Compound & Space group & System & Method & Remark & ¹⁷O A$_{iso}$ [MHz] & ¹⁷O anisotropic HFCC A$_{aniso}$ (A∥ = A$_{iso}$ + 2A_aniso) [MHz] & Local spin population from Voronoi analysis [electrons] \\
\hline
HfO2 & Pca21 & Mg on Hf's site next to Si on Hf's site, charge -3, spin 1/2, about C1 symmetry, nucleus: O with 1 Si at 1.67 Å, 1 Mg at 2.11 Å and 1 Hf at 2.14 Å, 1.67 Å from the atom with the most spin & DD-PBE0 on HSE06 geometries & the electron may be partly the host's own & -42.7 & -10.0 & 0.057 \\